Compound  Symmetry  Case  Functional  Remark  Result  experiment
KCr3S3  P63/m  -  r²SCAN  -  bulk modulus 27 GPa  -
MgHg2  I4/mmm  (101) surface  PBEsol  -  work function 4.28 eV  -
Gd-Ir-Zn compound Gd2Ir3Zn  R-3m  (12-32) surface  r²SCAN  -  surface energy 1.73 J/m²  -
FeCoGe2  P21  -  r²SCAN  -  magnetic moment 0.00 μB per atom  -
lithium aluminum titanium oxide (LiAlTiO4)  Imma  -  r²SCANh  without LO-TO splitting  highest zone-center phonon 713 cm⁻¹  -
rhenium silicide (Re4Si7)  P-4c2  -  r²SCAN  -  formation energy -0.35 eV per atom  -
NiSeO4  Cmcm  -  r²SCAN+U  -  bulk modulus 83 GPa  -
Zr2CN  R-3m  -  r²SCAN  -  spin polarisation of the current, negative for the minority spin 0.00 %; lowest plasma frequency of any direction 6.36 eV; highest plasma frequency of any direction 6.52 eV; resistivity times mean free path 10.9 10⁻¹⁶ Ω m²; resistivity times mean free path, along the best axis 10.8 10⁻¹⁶ Ω m²; resistivity times mean free path, along the worst axis 11.0 10⁻¹⁶ Ω m²  -
Sn6I5Cl7  Pmn2_1  -  HSE06  -  calculated band gap 3.15 eV  -
chromium oxide (Cr3O4)  I4_1/amd  -  r²SCAN+U  -  formation energy -2.18 eV per atom  Cr3O4 (phase not stated): formation enthalpy = -1417.5 kJ/mol (298 K)
Eu-Cu-Ag-In compound Eu2Cu3Ag6In8  R-3m  -  r²SCAN  -  volume 20.4 Å³ per atom  -
Hg2PoTe  P2/m  -  r²SCAN+rVV10  -  density 8.92 g/cm³; energy above competing phases 14 meV/atom; cohesive energy 1.70 eV/atom  -